Simulation summary

We ran r²SCAN+rVV10 on a surface O atom (bonded to Pt, and to C of the adsorbate; 0.9 Å above the adsorbate-free surface's top heavy atom) beside reacted acetic acid (split into C2H3O (on O and Pt) and OH (on Pt)) on Pt(111)-(2×2)-O (θ = 1/4, fcc sites) (surface coverage 0.94 nm⁻²) (remark: other products may be lower) and found that its length of the O–Pt bond is 2.07 Å and its surface–adsorbate O–C bond length is 1.27 Å.